Computed values

[DFT-r2SCAN] Mg3MnScN4 [P21/c]: magnetic moment = 0.0 μB/atom
[DFT-PBEsol] Y4InN5 [I4/m]: formation energy = -1.4 eV/atom
[DFT-PBEsol] arsenopyrite-type FeAsTe: bulk modulus = 130 GPa
[DFT-r2SCAN] PdHf2O5 [C2]: magnetic moment = 0.0 μB/atom
[r2SCAN+U+rVV10] Cr2Si4O11 [C2/m]: magnetic moment = 0.0 μB/atom
[r2SCAN+rVV10] ZnGaAlSe4 [I-4]: magnetic moment = 0.0 μB/atom
[r2SCAN+rVV10] FeAuF6 [R32]: bulk modulus = 50 GPa
[DFT-r2SCAN] Ba2MgIrO6 [Fm-3m]: net moment per magnetic atom with spins free to turn = 0.00 μB